At the r2SCAN level, Be₄Si₃CN₈ [C2, No. 5] shows a mean interatomic distance between carbon and its 2 nearest neighbouring atoms of 1.540 Å and a mean interatomic distance between silicon and its 2 nearest neighbouring atoms of 1.707 Å.
According to r²SCAN+D3(BJ), LaPtI [P3̄m1, No. 164] (+1.5% biaxial strain parallel to (0001)) has a minimum optical phonon frequency ω_min at the Γ point (imaginary modes negative) of 41.72 cm^-1.
At the HSE06 level, TiMoGe4 [C2/m] shows a ΔHf of -0.23 eV per atom.
At the BEEF-vdW level, Y2CuZnSb2O2 [P-4m2] shows a volume of 19.7 A^3/atom.
At the GW (G0W0 from HSE06) level, Na₅CuO₂Te [P4/mmm, No. 123] shows a calculated Eg of 3.36 eV.
At the PBEsol+D3 level, AsPTe₃ [P2/m, No. 10] (remark: doubtful: the cell and its end members may not have kept one structure) shows an As₂Te₃–P₂Te₃ mixing energy (R3̄m endmembers as reference) of 7.538 meV/atom.
At the PBEsol level, LiRuIn2 [Fm-3m] shows a bulk resistivity at room temperature of 10.2 μΩ cm.
At the GAM level, Al₂NP [P3m1, No. 156] (-0.8% biaxial strain parallel to (112̄0)) (remark: without LO-TO splitting) shows a highest optical phonon frequency at Γ of 639 cm^-1.